First-principles data

Calculations on orthorhombic MgCdSb4 (space group F222) (temperature: 300, bands: hse06, carriers: holes, doping: 19) with strained cells' levels (r2SCAN, without spin-orbit coupling) yield a holes' deformation potential of 1.2 eV.
With strained cells' levels (r2SCAN, without spin-orbit coupling), we obtain for ZrSnTe3 (space group Fddd) (temperature: 600, bands: hse06, carriers: holes, doping: 19) a holes' deformation potential of 2.3 eV.
With strained cells' levels (r2SCAN, without spin-orbit coupling), we obtain for triclinic Y2Sc2Te3Se2S2 (space group P-1) (temperature: 600, bands: hse06, carriers: holes, doping: 19) a holes' deformation potential of 6.5 eV.
With strained cells' levels (r2SCAN, without spin-orbit coupling), we obtain for monoclinic RbGaP2 (space group P21) (temperature: 900, bands: hse06, carriers: holes, doping: 19) a holes' deformation potential of 1.7 eV.
Calculations on orthorhombic Ge2SeS (space group Pmc21) (temperature: 600, bands: hse06, carriers: holes, doping: 19) with strained cells' levels (r2SCAN, without spin-orbit coupling) yield a holes' deformation potential of 2.8 eV.
With strained cells' levels (r2SCAN, without spin-orbit coupling), we obtain for tetragonal AuIn5Te8 (space group P-42m) (temperature: 600, bands: hse06, carriers: holes, doping: 19) a holes' deformation potential of 1.8 eV.
Calculations on TeSe2 (space group P2/c) (temperature: 300, bands: hse06, carriers: holes, doping: 19) with strained cells' levels (r2SCAN, without spin-orbit coupling) yield a holes' deformation potential of 1.0 eV.
With strained cells' levels (r2SCAN, without spin-orbit coupling), we obtain for orthorhombic Ba3SnS (space group Pnma) (temperature: 600, bands: hse06, carriers: holes, doping: 19) a holes' deformation potential of 1.9 eV.
With strained cells' levels (r2SCAN, without spin-orbit coupling), we obtain for Ca6CBi2 (space group Fm-3m) (temperature: 900, bands: hse06, carriers: holes, doping: 19) a holes' deformation potential of 1.5 eV.
Calculations on monoclinic Se8S (space group C2) (temperature: 600, bands: hse06, carriers: holes, doping: 19) with strained cells' levels (r2SCAN, without spin-orbit coupling) yield a holes' deformation potential of 1.7 eV.
Calculations on orthorhombic GaSbTe (space group Pnma) (temperature: 900, bands: hse06, carriers: holes, doping: 19) with strained cells' levels (r2SCAN, without spin-orbit coupling) yield a holes' deformation potential of 2.3 eV.
With strained cells' levels (r2SCAN, without spin-orbit coupling), we obtain for Na2InGaGe4 (space group Cc) (temperature: 600, bands: hse06, carriers: holes, doping: 19) a holes' deformation potential of 2.4 eV.